First-principles data

- NbCo2Sn in Fm-3m: r2SCAN lowest optical phonon frequency at Γ (imaginary shown as negative) 180.0 1/cm
- Sr2MnSO6 in Fm-3m: r2SCAN (remark: not the ground state) lowest optical phonon frequency at Γ (imaginary shown as negative) 101.8 1/cm
- MnRe3Ga4Si4 in I4mm, +3% uniaxial strain along [110], other dimensions held: PET-MAD-S 1.6 (machine-learned potential) lowest optical phonon frequency at Γ (imaginary shown as negative) 95.03 1/cm
- PdZnAgCu in P4mm: HSE06 (remark: doubtful: it relaxed to a cell whose proportions differ from the given one's by over 8%) lowest optical phonon frequency at Γ (imaginary shown as negative) 122.1 1/cm
- Ca2Se3 in I41md: r2SCAN lowest optical phonon frequency at Γ (imaginary shown as negative) -26.44 1/cm
- Cu5In in C2/m, +3% equibiaxial strain in (001): r2SCAN lowest optical phonon frequency at Γ (imaginary shown as negative) 65.83 1/cm
- indium tantalate (InTaO4) in Cmmm, -1% [100] uniaxial strain: r2SCAN lowest optical phonon frequency at Γ (imaginary shown as negative) -37.24 1/cm
- Cd2OTe in P3m1, at 1 GPa: HSE06 lowest optical phonon frequency at Γ (imaginary shown as negative) 28.12 1/cm